Relaxed structures from a DFT study of In at the coincidence interface of Mo(110) with bcc Ta(110)

They can include metastable forms and reference structures, such as a clean host or a free molecule. Learned potentials proposed many of the starting structures, and made any amorphous part.

A periodic cell (InMo54Ta32), relaxed in r2SCAN with the first 17 atoms held:
87
Lattice="8.1857 0 0 -2.7286 7.7175 0 -0.6268 1.2572 22.9193" pbc="T T T"
Ta 3.364 1.287 19.558
Ta 6.138 2.074 19.581
Ta 0.764 3.126 19.567
Ta 3.575 4.18 19.581
Ta -1.836 4.964 19.558
Ta 0.819 6.128 19.581
Ta 3.491 6.987 19.611
Ta -2.021 7.843 19.581
Mo 5.173 5.881 21.932
Mo 1.683 8.348 21.932
Mo 3.439 3.192 22.01
Mo 6.141 3.328 22.01
Mo -0.281 5.822 22.01
Mo 2.494 5.797 21.977
Mo -1.053 8.415 22.01
Mo 4.36 8.436 21.977
Mo 0.693 3.268 22.154
Mo 0.43 0.737 1.309
Mo 3.197 0.712 1.294
Mo 5.903 0.738 1.306
Mo -0.519 3.341 1.295
Mo 2.249 3.308 1.305
Mo 4.966 3.318 1.311
Mo -1.397 5.893 1.31
Mo 1.35 5.871 1.307
Mo 4.072 5.883 1.28
Mo 1.349 2.037 3.506
Mo 4.078 2.038 3.511
Mo 6.805 2.035 3.516
Mo 0.442 4.612 3.514
Mo 3.168 4.61 3.52
Mo 5.891 4.614 3.516
Mo -0.47 7.18 3.51
Mo 2.263 7.178 3.51
Mo 4.987 7.183 3.524
Mo 0.45 0.765 5.743
Mo 3.18 0.766 5.737
Mo 5.906 0.768 5.744
Mo -0.457 3.338 5.741
Mo 2.271 3.34 5.745
Mo 4.997 3.339 5.743
Mo -1.368 5.911 5.746
Mo 1.36 5.913 5.742
Mo 4.085 5.915 5.74
Mo 5.917 4.64 7.945
Mo -0.445 7.218 7.948
Mo 1.365 2.065 7.979
Mo 4.089 2.055 7.952
Mo 6.83 2.057 7.959
Mo 0.467 4.634 7.96
Mo 3.177 4.639 7.962
Mo 2.279 7.206 7.979
Mo 5 7.217 7.962
Mo 4.986 3.323 10.1
Mo -1.323 5.975 10.094
Mo 0.479 0.792 10.191
Mo 3.202 0.802 10.198
Mo 5.927 0.803 10.187
Mo -0.426 3.365 10.186
Mo 2.294 3.37 10.187
Mo 1.372 5.947 10.192
Mo 4.1 5.951 10.187
In 5.896 4.627 12.291
Ta 1.517 2.062 12.549
Ta 6.997 2.082 12.527
Ta 4.22 2.236 12.53
Ta 0.449 4.619 12.495
Ta 3.132 4.804 12.534
Ta 4.994 7.211 12.484
Ta 2.227 7.349 12.548
Ta -0.469 7.18 12.562
Ta 3.387 1.071 14.968
Ta 0.634 3.124 15.04
Ta 6.268 5.079 14.995
Ta 0.843 5.973 14.977
Ta 3.549 6.841 15.029
Ta -2.04 7.98 14.98
Ta 6.063 2.027 15.076
Ta 3.462 3.915 15.081
Ta 7.545 1.153 17.293
Ta 2.074 2.133 17.301
Ta 4.847 3.096 17.293
Ta -0.608 4.069 17.283
Ta 2.131 5.033 17.299
Ta 4.884 5.98 17.284
Ta -0.616 6.951 17.288
Ta 2.098 7.906 17.288

A periodic cell (InMo54Ta32), relaxed in r2SCAN with the first 17 atoms held:
87
Lattice="8.1857 0 0 -2.7286 7.7175 0 -0.6268 1.2572 22.9193" pbc="T T T"
Ta 3.364 1.287 19.558
Ta 6.138 2.074 19.581
Ta 0.764 3.126 19.567
Ta 3.575 4.18 19.581
Ta -1.836 4.964 19.558
Ta 0.819 6.128 19.581
Ta 3.491 6.987 19.611
Ta -2.021 7.843 19.581
Mo 5.173 5.881 21.932
Mo 1.683 8.348 21.932
Mo 3.439 3.192 22.01
Mo 6.141 3.328 22.01
Mo -0.281 5.822 22.01
Mo 2.494 5.797 21.977
Mo -1.053 8.415 22.01
Mo 4.36 8.436 21.977
Mo 0.693 3.268 22.154
Mo 0.417 0.717 1.307
Mo 3.183 0.691 1.297
Mo 5.89 0.716 1.3
Mo -0.532 3.321 1.299
Mo 2.234 3.29 1.3
Mo 4.954 3.297 1.313
Mo -1.412 5.874 1.31
Mo 1.335 5.851 1.308
Mo 4.056 5.863 1.286
Mo 1.329 2.002 3.514
Mo 4.055 2.006 3.509
Mo 6.782 2.003 3.517
Mo 0.42 4.577 3.517
Mo 3.147 4.577 3.523
Mo 5.869 4.581 3.518
Mo -0.495 7.146 3.512
Mo 2.237 7.147 3.518
Mo 4.962 7.151 3.524
Mo 0.412 0.724 5.74
Mo 3.149 0.722 5.742
Mo -0.491 3.286 5.738
Mo 4.962 3.287 5.74
Mo -1.402 5.863 5.742
Mo 1.333 5.861 5.74
Mo 4.048 5.865 5.737
Mo 5.877 0.714 5.759
Mo 2.231 3.294 5.76
Mo 5.847 4.542 7.915
Mo -0.472 7.176 7.914
Mo 1.332 2.006 7.961
Mo 4.052 2 7.972
Mo 6.776 1.999 7.966
Mo 0.401 4.588 7.996
Mo 3.141 4.567 7.969
Mo 4.978 7.139 7.997
Mo 2.236 7.155 7.961
Mo 3.143 0.713 10.193
Mo 5.874 0.727 10.193
Mo 0.411 0.764 10.175
Mo -0.455 3.224 10.175
Mo 2.243 3.293 10.193
Mo 4.977 3.311 10.214
In -1.409 5.852 10.246
Mo 1.371 5.872 10.178
Mo 3.979 5.876 10.173
Ta 6.903 1.932 12.509
Ta 4.119 2.095 12.491
Mo 5.769 4.431 12.513
Ta 0.28 4.581 12.481
Ta 3.035 4.665 12.512
Ta 5.018 7.025 12.468
Ta 1.425 2.025 12.556
Ta -0.457 7.192 12.647
Ta 2.226 7.252 12.551
Ta 3.412 1.106 15.013
Ta 0.698 3.175 15.027
Ta -1.857 5.183 14.958
Ta 0.905 5.995 14.973
Ta 3.572 6.93 15.013
Ta -2.041 8.052 14.972
Ta 6.063 2.177 15.055
Ta 3.577 3.967 15.059
Ta 7.554 1.189 17.292
Ta 2.088 2.165 17.302
Ta 4.858 3.116 17.278
Ta -0.58 4.093 17.273
Ta 2.157 5.057 17.298
Ta 4.89 6.02 17.273
Ta -0.593 6.984 17.283
Ta 2.121 7.927 17.289

A periodic cell (InMo54Ta32), relaxed in r2SCAN with the first 17 atoms held:
87
Lattice="8.1857 0 0 -2.7286 7.7175 0 -0.6268 1.2572 22.9193" pbc="T T T"
Ta 3.364 1.287 19.558
Ta 6.138 2.074 19.581
Ta 0.764 3.126 19.567
Ta 3.575 4.18 19.581
Ta -1.836 4.964 19.558
Ta 0.819 6.128 19.581
Ta 3.491 6.987 19.611
Ta -2.021 7.843 19.581
Mo 5.173 5.881 21.932
Mo 1.683 8.348 21.932
Mo 3.439 3.192 22.01
Mo 6.141 3.328 22.01
Mo -0.281 5.822 22.01
Mo 2.494 5.797 21.977
Mo -1.053 8.415 22.01
Mo 4.36 8.436 21.977
Mo 0.693 3.268 22.154
Mo 0.42 0.715 1.301
Mo 3.184 0.688 1.294
Mo 5.889 0.715 1.305
Mo -0.533 3.318 1.299
Mo 2.237 3.288 1.306
Mo 4.952 3.297 1.308
Mo 1.336 5.85 1.308
Mo -1.412 5.873 1.31
Mo 4.058 5.862 1.285
Mo 1.327 2.002 3.513
Mo 4.058 2.002 3.514
Mo 6.785 1.998 3.51
Mo 0.42 4.577 3.515
Mo 3.148 4.573 3.523
Mo 5.871 4.576 3.518
Mo -0.495 7.146 3.512
Mo 2.239 7.143 3.518
Mo 4.962 7.148 3.522
Mo 3.143 0.717 5.743
Mo 5.875 0.717 5.74
Mo -0.497 3.284 5.739
Mo 2.24 3.28 5.738
Mo -1.407 5.862 5.74
Mo 1.328 5.859 5.737
Mo 4.062 5.858 5.736
Mo 0.42 0.71 5.761
Mo 4.963 3.288 5.755
Mo 0.393 4.541 7.914
Mo 2.26 7.172 7.917
Mo 1.319 1.996 7.96
Mo 4.055 1.997 7.957
Mo 6.783 1.998 7.981
Mo 3.134 4.578 7.993
Mo 5.872 4.568 7.963
Mo -0.473 7.132 7.991
Mo 4.97 7.15 7.962
Mo 0.423 0.699 10.186
Mo 5.87 0.696 10.191
Mo 3.119 0.776 10.177
Mo 2.246 3.227 10.178
Mo -0.479 3.291 10.186
Mo 4.973 3.29 10.201
Mo -1.478 5.851 10.177
Mo 4.102 5.859 10.17
In 1.306 5.866 10.255
Ta 6.903 1.915 12.486
Ta 4.107 2.129 12.489
Mo 5.751 4.459 12.471
Ta 3.01 4.679 12.464
Ta 5.004 7.017 12.52
Ta 1.408 1.973 12.563
Ta 0.203 4.503 12.582
Ta -0.494 7.123 12.56
Ta 2.225 7.312 12.613
Ta -1.854 5.201 14.946
Ta 3.412 1.09 14.986
Ta 6.069 2.215 15.032
Ta 3.584 3.985 15.021
Ta 0.914 5.978 14.999
Ta 3.563 6.95 15.045
Ta -2.039 8.051 14.978
Ta 0.734 3.155 15.066
Ta 7.55 1.201 17.29
Ta 2.097 2.156 17.3
Ta 4.858 3.122 17.269
Ta -0.578 4.098 17.28
Ta 2.169 5.055 17.3
Ta 4.892 6.027 17.276
Ta -0.591 6.982 17.285
Ta 2.11 7.935 17.292

A periodic cell (InMo54Ta32), relaxed in r2SCAN with the first 17 atoms held:
87
Lattice="8.1857 0 0 -2.7286 7.7175 0 -0.6268 1.2572 22.9193" pbc="T T T"
Ta 3.364 1.287 19.558
Ta 6.138 2.074 19.581
Ta 0.764 3.126 19.567
Ta 3.575 4.18 19.581
Ta -1.836 4.964 19.558
Ta 0.819 6.128 19.581
Ta 3.491 6.987 19.611
Ta -2.021 7.843 19.581
Mo 5.173 5.881 21.932
Mo 1.683 8.348 21.932
Mo 3.439 3.192 22.01
Mo 6.141 3.328 22.01
Mo -0.281 5.822 22.01
Mo 2.494 5.797 21.977
Mo -1.053 8.415 22.01
Mo 4.36 8.436 21.977
Mo 0.693 3.268 22.154
Mo 0.416 0.716 1.307
Mo 3.182 0.689 1.296
Mo 5.888 0.714 1.306
Mo -0.535 3.319 1.299
Mo 2.236 3.289 1.306
Mo 4.955 3.294 1.308
Mo -1.412 5.872 1.31
Mo 1.33 5.852 1.302
Mo 4.055 5.861 1.284
Mo 1.325 2 3.513
Mo 4.051 2.005 3.514
Mo 6.779 2.001 3.517
Mo 0.419 4.576 3.515
Mo 3.143 4.575 3.515
Mo 5.864 4.579 3.518
Mo -0.494 7.143 3.512
Mo 2.24 7.144 3.517
Mo 4.963 7.148 3.523
Mo 0.413 0.715 5.738
Mo 3.149 0.711 5.744
Mo 5.863 0.716 5.738
Mo -0.501 3.295 5.737
Mo 2.235 3.292 5.74
Mo -1.4 5.855 5.74
Mo 4.05 5.857 5.738
Mo 4.963 3.284 5.756
Mo 1.321 5.863 5.759
Mo 1.342 2.03 7.916
Mo 4.941 7.114 7.916
Mo 4.051 1.999 7.957
Mo 6.789 1.99 7.992
Mo 0.416 4.577 7.96
Mo 3.14 4.569 7.982
Mo 5.866 4.572 7.962
Mo 2.233 7.135 7.961
Mo -0.511 7.16 7.991
Mo 3.215 0.709 10.178
Mo 5.814 0.704 10.176
Mo -0.51 3.333 10.17
Mo 2.218 3.276 10.193
Mo 4.961 3.296 10.201
Mo -1.383 5.787 10.178
Mo 1.309 5.858 10.19
Mo 4.051 5.872 10.186
In 0.432 0.7 10.253
Ta 6.926 1.907 12.456
Ta 4.157 2.09 12.489
Mo 5.801 4.418 12.47
Ta 0.279 4.558 12.534
Ta 3.023 4.655 12.49
Ta 1.484 2.037 12.618
Ta 4.976 6.923 12.571
Ta -0.507 7.131 12.563
Ta 2.185 7.212 12.559
Ta -1.845 5.193 14.945
Ta 3.407 1.094 14.987
Ta 6.089 2.192 15.016
Ta 3.613 3.98 15.037
Ta 0.904 5.99 14.98
Ta -2.061 8.051 14.998
Ta 0.731 3.169 15.062
Ta 3.538 6.958 15.053
Ta 7.551 1.201 17.294
Ta 2.1 2.156 17.302
Ta 4.866 3.118 17.268
Ta -0.575 4.096 17.276
Ta 2.17 5.054 17.299
Ta 4.897 6.022 17.282
Ta -0.595 6.983 17.283
Ta 2.111 7.933 17.289

A periodic cell (InMo54Ta32), relaxed in r2SCAN with the first 17 atoms held:
87
Lattice="8.1857 0 0 -2.7286 7.7175 0 -0.6268 1.2572 22.9193" pbc="T T T"
Ta 3.364 1.287 19.558
Ta 6.138 2.074 19.581
Ta 0.764 3.126 19.567
Ta 3.575 4.18 19.581
Ta -1.836 4.964 19.558
Ta 0.819 6.128 19.581
Ta 3.491 6.987 19.611
Ta -2.021 7.843 19.581
Mo 5.173 5.881 21.932
Mo 1.683 8.348 21.932
Mo 3.439 3.192 22.01
Mo 6.141 3.328 22.01
Mo -0.281 5.822 22.01
Mo 2.494 5.797 21.977
Mo -1.053 8.415 22.01
Mo 4.36 8.436 21.977
Mo 0.693 3.268 22.154
Mo 0.414 0.717 1.307
Mo 3.182 0.689 1.295
Mo 5.887 0.715 1.306
Mo -0.532 3.318 1.291
Mo 2.234 3.288 1.306
Mo 4.953 3.296 1.313
Mo 1.334 5.85 1.308
Mo -1.413 5.872 1.309
Mo 4.053 5.863 1.279
Mo 1.324 2.002 3.515
Mo 4.053 2.002 3.514
Mo 6.779 2 3.517
Mo 0.415 4.578 3.515
Mo 3.145 4.572 3.522
Mo 5.866 4.577 3.512
Mo -0.496 7.145 3.51
Mo 2.24 7.142 3.519
Mo 4.965 7.146 3.522
Mo 0.406 0.715 5.739
Mo 3.144 0.712 5.743
Mo 5.877 0.71 5.737
Mo 2.228 3.292 5.738
Mo 4.964 3.289 5.74
Mo -1.407 5.855 5.74
Mo 1.329 5.853 5.737
Mo -0.494 3.284 5.759
Mo 4.049 5.862 5.759
Mo 4.071 2.024 7.91
Mo -0.513 7.119 7.91
Mo 1.336 1.986 7.997
Mo 6.781 2.003 7.965
Mo 0.405 4.57 7.96
Mo 3.145 4.572 7.965
Mo 5.87 4.572 7.979
Mo 4.962 7.136 7.961
Mo 2.219 7.152 7.997
Mo 0.359 0.692 10.174
Mo 5.941 0.698 10.183
Mo -0.501 3.276 10.184
Mo 2.195 3.345 10.185
Mo 4.954 3.275 10.208
Mo 1.322 5.799 10.175
Mo 4.044 5.848 10.184
Mo -1.404 5.858 10.181
In 3.143 0.714 10.255
Mo 5.794 4.464 12.449
Ta 6.917 1.927 12.512
Ta 1.422 1.965 12.518
Ta 0.269 4.522 12.523
Ta 3.031 4.676 12.517
Ta 4.971 6.991 12.51
Ta 2.173 7.228 12.514
Ta 4.152 2.14 12.562
Ta -0.548 7.06 12.651
Ta 3.414 1.104 15.013
Ta 0.741 3.16 15.031
Ta -1.86 5.174 14.956
Ta 0.896 5.99 14.975
Ta 3.543 6.965 15.017
Ta -2.043 8.041 14.974
Ta 6.09 2.197 15.06
Ta 3.59 3.999 15.066
Ta 7.559 1.198 17.293
Ta 2.098 2.162 17.301
Ta 4.863 3.12 17.279
Ta -0.571 4.091 17.273
Ta 2.165 5.064 17.3
Ta 4.887 6.029 17.272
Ta -0.595 6.981 17.282
Ta 2.116 7.934 17.289

A periodic cell (InMo54Ta32), relaxed in r2SCAN with the first 17 atoms held:
87
Lattice="8.1857 0 0 -2.7286 7.7175 0 -0.6268 1.2572 22.9193" pbc="T T T"
Ta 3.364 1.287 19.558
Ta 6.138 2.074 19.581
Ta 0.764 3.126 19.567
Ta 3.575 4.18 19.581
Ta -1.836 4.964 19.558
Ta 0.819 6.128 19.581
Ta 3.491 6.987 19.611
Ta -2.021 7.843 19.581
Mo 5.173 5.881 21.932
Mo 1.683 8.348 21.932
Mo 3.439 3.192 22.01
Mo 6.141 3.328 22.01
Mo -0.281 5.822 22.01
Mo 2.494 5.797 21.977
Mo -1.053 8.415 22.01
Mo 4.36 8.436 21.977
Mo 0.693 3.268 22.154
Mo 0.418 0.723 1.306
Mo 3.185 0.697 1.296
Mo 5.888 0.724 1.301
Mo -0.532 3.327 1.298
Mo 2.238 3.296 1.305
Mo 4.955 3.304 1.314
Mo -1.408 5.878 1.304
Mo 1.337 5.858 1.307
Mo 4.058 5.87 1.283
Mo 1.332 2.016 3.511
Mo 4.061 2.017 3.516
Mo 6.79 2.013 3.516
Mo 0.42 4.592 3.516
Mo 3.147 4.587 3.52
Mo 5.868 4.592 3.517
Mo -0.493 7.161 3.51
Mo 2.245 7.157 3.517
Mo 4.968 7.161 3.516
Mo 0.417 0.73 5.739
Mo 3.155 0.728 5.742
Mo -0.496 3.311 5.736
Mo 2.24 3.309 5.737
Mo 4.976 3.303 5.736
Mo 1.329 5.885 5.736
Mo 4.062 5.885 5.738
Mo 5.874 0.736 5.757
Mo -1.392 5.879 5.759
Mo 1.31 1.997 7.917
Mo 3.175 4.631 7.914
Mo 4.045 2.031 7.986
Mo 6.787 2.016 7.962
Mo 0.435 4.591 7.995
Mo 5.882 4.611 7.961
Mo -0.488 7.17 7.952
Mo 2.246 7.173 7.962
Mo 4.975 7.172 7.975
Mo 0.448 0.738 10.195
Mo 3.179 0.69 10.176
Mo 5.893 0.734 10.191
Mo -0.548 3.315 10.171
In 2.24 3.321 10.236
Mo 5.047 3.325 10.184
Mo -1.406 5.896 10.183
Mo 4.037 5.883 10.194
Mo 1.286 5.954 10.186
Ta 6.898 1.975 12.49
Ta 4.106 2.143 12.464
Mo 5.799 4.513 12.453
Ta 0.302 4.573 12.49
Ta 5.008 7.059 12.503
Ta 1.405 1.968 12.621
Ta 3.072 4.767 12.573
Ta -0.491 7.139 12.604
Ta 2.208 7.304 12.576
Ta -1.846 5.167 14.939
Ta 3.401 1.081 14.982
Ta 6.054 2.143 15.042
Ta 0.694 3.154 15.041
Ta 0.908 5.971 14.979
Ta 3.562 6.902 15.035
Ta -2.052 8.029 15.011
Ta 3.575 3.941 15.064
Ta 7.544 1.184 17.298
Ta 2.088 2.146 17.302
Ta 4.862 3.101 17.28
Ta -0.581 4.082 17.273
Ta 2.161 5.047 17.303
Ta 4.892 6.005 17.274
Ta -0.597 6.97 17.286
Ta 2.11 7.92 17.292

A periodic cell (InMo54Ta32), relaxed in r2SCAN with the first 17 atoms held:
87
Lattice="8.1857 0 0 -2.7286 7.7175 0 -0.6268 1.2572 22.9193" pbc="T T T"
Ta 3.364 1.287 19.558
Ta 6.138 2.074 19.581
Ta 0.764 3.126 19.567
Ta 3.575 4.18 19.581
Ta -1.836 4.964 19.558
Ta 0.819 6.128 19.581
Ta 3.491 6.987 19.611
Ta -2.021 7.843 19.581
Mo 5.173 5.881 21.932
Mo 1.683 8.348 21.932
Mo 3.439 3.192 22.01
Mo 6.141 3.328 22.01
Mo -0.281 5.822 22.01
Mo 2.494 5.797 21.977
Mo -1.053 8.415 22.01
Mo 4.36 8.436 21.977
Mo 0.693 3.268 22.154
Mo 0.419 0.719 1.308
Mo 3.186 0.689 1.295
Mo 5.892 0.717 1.306
Mo -0.533 3.323 1.298
Mo 2.236 3.287 1.306
Mo 4.952 3.299 1.315
Mo -1.413 5.876 1.31
Mo 1.338 5.85 1.308
Mo 4.058 5.864 1.277
Mo 1.331 2.004 3.507
Mo 4.064 2.005 3.51
Mo 6.781 2.004 3.511
Mo 0.416 4.585 3.509
Mo 3.151 4.583 3.517
Mo 5.872 4.578 3.53
Mo -0.488 7.143 3.506
Mo 2.24 7.15 3.53
Mo 4.964 7.146 3.519
Mo 0.393 0.681 5.688
Mo 5.874 0.709 5.742
Mo 2.264 3.328 5.685
Mo 4.969 3.297 5.742
Mo -1.405 5.86 5.745
Mo 1.337 5.867 5.742
Mo 3.144 0.721 5.775
Mo -0.485 3.288 5.769
Mo 4.058 5.863 5.756
In 1.328 2.008 7.973
Mo 4.123 1.998 7.977
Mo 6.719 2.004 7.982
Mo 0.397 4.642 7.981
Mo 3.146 4.568 7.991
Mo 5.87 4.586 7.996
Mo -0.464 7.093 7.97
Mo 2.249 7.142 7.99
Mo 4.976 7.154 7.987
Mo 0.422 0.663 10.249
Mo 3.131 0.729 10.186
Mo 5.881 0.705 10.214
Mo -0.455 3.264 10.182
Mo 4.974 3.299 10.227
Mo -1.405 5.854 10.209
Mo 1.31 5.874 10.214
Mo 4.043 5.868 10.208
Mo 2.256 3.317 10.258
Mo 5.814 4.463 12.437
Ta 6.911 1.93 12.496
Ta 4.131 2.094 12.49
Ta 0.291 4.555 12.52
Ta 3.052 4.667 12.531
Ta 4.993 7.012 12.53
Ta 2.197 7.233 12.539
Ta 1.43 1.993 12.566
Ta -0.499 7.13 12.596
Ta -1.853 5.188 14.945
Ta 3.407 1.091 14.991
Ta 6.07 2.183 15.044
Ta 0.712 3.167 15.044
Ta 0.907 5.984 14.983
Ta 3.549 6.94 15.034
Ta -2.054 8.05 14.984
Ta 3.588 3.971 15.065
Ta 7.55 1.195 17.294
Ta 2.093 2.159 17.299
Ta 4.863 3.115 17.275
Ta -0.578 4.093 17.273
Ta 2.163 5.056 17.303
Ta 4.892 6.021 17.275
Ta -0.596 6.98 17.282
Ta 2.113 7.93 17.287

A periodic cell (InMo54Ta32), relaxed in r2SCAN with the first 17 atoms held:
87
Lattice="8.1857 0 0 -2.7286 7.7175 0 -0.6268 1.2572 22.9193" pbc="T T T"
Ta 3.364 1.287 19.558
Ta 6.138 2.074 19.581
Ta 0.764 3.126 19.567
Ta 3.575 4.18 19.581
Ta -1.836 4.964 19.558
Ta 0.819 6.128 19.581
Ta 3.491 6.987 19.611
Ta -2.021 7.843 19.581
Mo 5.173 5.881 21.932
Mo 1.683 8.348 21.932
Mo 3.439 3.192 22.01
Mo 6.141 3.328 22.01
Mo -0.281 5.822 22.01
Mo 2.494 5.797 21.977
Mo -1.053 8.415 22.01
Mo 4.36 8.436 21.977
Mo 0.693 3.268 22.154
Mo 0.422 0.72 1.31
Mo 3.186 0.694 1.295
Mo 5.894 0.718 1.307
Mo -0.532 3.324 1.3
Mo 2.236 3.294 1.306
Mo 4.954 3.299 1.315
Mo -1.409 5.874 1.302
Mo 1.336 5.856 1.31
Mo 4.061 5.865 1.285
Mo 1.326 2.013 3.508
Mo 4.062 2.014 3.506
Mo 6.795 2.005 3.512
Mo 0.426 4.583 3.528
Mo 3.146 4.588 3.519
Mo 5.875 4.592 3.515
Mo 2.249 7.148 3.511
Mo -0.49 7.15 3.509
Mo 4.968 7.158 3.535
Mo 0.421 0.719 5.743
Mo 3.129 0.692 5.69
Mo -0.486 3.308 5.743
Mo 4.997 3.333 5.688
Mo 1.328 5.867 5.742
Mo 4.068 5.877 5.741
Mo 5.873 0.732 5.772
Mo 2.251 3.294 5.773
Mo -1.394 5.872 5.757
Mo 1.272 2.015 7.979
In 4.067 2.019 7.983
Mo 6.862 2.014 7.985
Mo 0.418 4.597 7.991
Mo 5.881 4.588 7.992
Mo 3.129 4.651 7.987
Mo 2.265 7.102 7.978
Mo -0.475 7.172 7.971
Mo 4.985 7.156 7.991
Mo 0.442 0.704 10.21
Mo 5.869 0.738 10.19
Mo -0.467 3.298 10.21
Mo 2.254 3.291 10.191
Mo -1.396 5.868 10.201
Mo 1.305 5.881 10.214
Mo 4.051 5.887 10.209
Mo 3.13 0.695 10.252
Mo 5.001 3.34 10.269
Ta 6.909 1.962 12.496
Ta 4.131 2.112 12.507
Mo 5.812 4.495 12.472
Ta 0.309 4.568 12.508
Ta 3.063 4.682 12.502
Ta 4.999 7.048 12.494
Ta 1.431 2.003 12.561
Ta -0.498 7.135 12.613
Ta 2.205 7.25 12.558
Ta 3.397 1.079 14.995
Ta 0.698 3.158 15.039
Ta -1.853 5.184 14.958
Ta 0.914 5.975 14.985
Ta 3.561 6.92 15.024
Ta -2.06 8.05 14.985
Ta 6.062 2.165 15.051
Ta 3.575 3.959 15.056
Ta 7.548 1.19 17.295
Ta 2.088 2.154 17.302
Ta 4.857 3.11 17.28
Ta -0.582 4.088 17.274
Ta 2.162 5.05 17.301
Ta 4.887 6.014 17.275
Ta -0.599 6.977 17.283
Ta 2.111 7.922 17.29

A slab (InMo54Ta32), relaxed in r2SCAN with the first 17 atoms held:
87
Lattice="8.1857 0 0 -2.7286 7.7175 0 0 0 35.09" pbc="T T F"
Ta 0.708 0.125 13.314
Ta 3.364 1.287 13.292
Ta 6.138 2.074 13.314
Ta 0.764 3.126 13.301
Ta 3.575 4.18 13.314
Ta 6.35 4.964 13.292
Ta 0.819 6.128 13.314
Ta 3.491 6.987 13.344
Mo 4.412 0.63 15.666
Mo 1.676 0.697 15.743
Mo 7.089 0.718 15.71
Mo 3.439 3.192 15.743
Mo 6.141 3.328 15.743
Mo -0.281 5.822 15.743
Mo 2.494 5.797 15.71
Mo 5.173 5.881 15.666
Mo 0.693 3.268 15.888
Ta 4.869 0.216 6.508
Ta 7.595 1.196 6.508
Ta 2.14 2.146 6.512
Ta 4.861 3.118 6.508
Ta -0.603 4.088 6.508
Ta 2.129 5.037 6.511
Ta 4.852 6.017 6.505
Ta -0.598 6.977 6.507
Ta 0.761 0.217 8.708
Ta 3.49 1.193 8.712
Ta 6.221 2.144 8.707
Ta 0.769 3.118 8.717
Ta 3.501 4.091 8.711
Ta 6.232 5.042 8.707
Ta 0.776 6.019 8.709
Ta 3.498 6.976 8.706
Ta 4.849 0.234 11.01
Ta 7.581 1.182 11.013
Ta 2.122 2.161 11.03
Ta 4.866 3.119 11.015
Ta -0.585 4.076 11.019
Ta 2.135 5.06 11.021
Ta 4.872 6.006 11.006
Ta -0.598 6.973 11.014
Mo 2.556 1.946 17.948
Mo 3.429 7.117 17.941
Mo -0.21 1.973 17.966
Mo 5.261 1.971 17.961
Mo 1.609 4.545 17.962
Mo -1.164 4.575 17.953
Mo 4.324 4.551 17.968
Mo -2.04 7.13 17.963
Mo 0.707 7.106 17.966
Mo 1.606 0.683 20.173
Mo 4.339 0.683 20.174
Mo 7.065 0.687 20.185
Mo 0.699 3.258 20.17
Mo 3.429 3.262 20.173
Mo 6.154 3.257 20.177
Mo -0.211 5.833 20.175
Mo 2.517 5.832 20.184
Mo 5.24 5.834 20.18
Mo -0.215 1.967 22.411
Mo 2.517 1.97 22.408
Mo 5.244 1.974 22.409
Mo -1.121 4.543 22.411
Mo 1.609 4.547 22.411
Mo 4.338 4.545 22.41
Mo -2.032 7.112 22.411
Mo 0.695 7.116 22.409
Mo 3.424 7.117 22.41
Mo 1.61 0.687 24.649
Mo 7.063 0.695 24.644
Mo 6.155 3.249 24.643
Mo 3.424 3.253 24.649
Mo -0.205 5.832 24.643
Mo 2.506 5.826 24.643
Mo 5.243 5.83 24.649
Mo 4.343 0.678 24.657
Mo 0.69 3.262 24.657
Mo -0.219 1.979 26.778
Mo 2.519 1.969 26.765
Mo 5.251 1.963 26.782
Mo 1.598 4.548 26.78
Mo 4.308 4.5 26.774
Mo -1.131 4.552 26.815
Mo 0.705 7.11 26.784
Mo 3.433 7.108 26.817
Mo -2.005 7.159 26.774
In 5.246 5.828 29.047

A slab (InMo54Ta32), relaxed in r2SCAN with the first 17 atoms held:
87
Lattice="8.1857 0 0 -2.7286 7.7175 0 0 0 35.09" pbc="T T F"
Ta 0.708 0.125 13.314
Ta 3.364 1.287 13.292
Ta 6.138 2.074 13.314
Ta 0.764 3.126 13.301
Ta 3.575 4.18 13.314
Ta 6.35 4.964 13.292
Ta 0.819 6.128 13.314
Ta 3.491 6.987 13.344
Mo 4.412 0.63 15.666
Mo 1.676 0.697 15.743
Mo 7.089 0.718 15.71
Mo 3.439 3.192 15.743
Mo 6.141 3.328 15.743
Mo -0.281 5.822 15.743
Mo 2.494 5.797 15.71
Mo 5.173 5.881 15.666
Mo 0.693 3.268 15.888
Ta 4.87 0.215 6.508
Ta 7.596 1.195 6.509
Ta 2.141 2.145 6.512
Ta 4.862 3.117 6.508
Ta -0.603 4.087 6.508
Ta 2.129 5.036 6.511
Ta 4.852 6.016 6.506
Ta -0.597 6.976 6.508
Ta 0.761 0.216 8.709
Ta 3.489 1.192 8.712
Ta 6.221 2.143 8.708
Ta 0.768 3.117 8.717
Ta 3.501 4.09 8.711
Ta 6.233 5.041 8.708
Ta 0.776 6.017 8.71
Ta 3.498 6.975 8.706
Ta 4.849 0.233 11.01
Ta 7.58 1.181 11.013
Ta 2.122 2.16 11.03
Ta 4.867 3.118 11.015
Ta -0.585 4.075 11.019
Ta 2.135 5.058 11.022
Ta 4.872 6.004 11.005
Ta -0.598 6.972 11.015
Mo 3.431 7.12 17.945
Mo 2.559 1.949 17.952
Mo -0.208 1.976 17.964
Mo 5.264 1.974 17.955
Mo 1.608 4.55 17.959
Mo -1.163 4.577 17.954
Mo 4.325 4.555 17.974
Mo -2.037 7.131 17.965
Mo 0.71 7.109 17.971
Mo 1.602 0.69 20.183
Mo 4.341 0.69 20.18
Mo 7.063 0.687 20.179
Mo 0.709 3.264 20.17
Mo 3.431 3.266 20.163
Mo 6.158 3.261 20.181
Mo -0.205 5.839 20.174
Mo 2.521 5.833 20.188
Mo 5.245 5.84 20.182
Mo -0.212 1.974 22.431
Mo 2.528 1.97 22.41
Mo 5.245 1.98 22.412
Mo 1.608 4.547 22.408
Mo -1.12 4.554 22.399
Mo 4.341 4.55 22.414
Mo -2.023 7.115 22.402
Mo 0.7 7.12 22.409
Mo 3.43 7.13 22.398
Mo 4.349 0.7 24.642
Mo 7.105 0.699 24.631
Mo 0.695 3.249 24.613
Mo 3.426 3.249 24.645
Mo 6.138 3.277 24.634
Mo 2.521 5.838 24.611
Mo 5.251 5.833 24.64
Mo 1.642 0.688 24.655
Mo -0.231 5.836 24.659
Mo -0.245 2.056 26.702
Mo 2.519 1.922 26.812
Mo 5.2 1.997 26.786
Mo -1.102 4.513 26.76
Mo 1.646 4.537 26.794
Mo 3.416 7.162 26.785
Mo 4.359 4.571 26.861
Mo 0.785 7.064 26.893
In -2.011 7.159 27.424
Mo 2.478 5.891 28.579
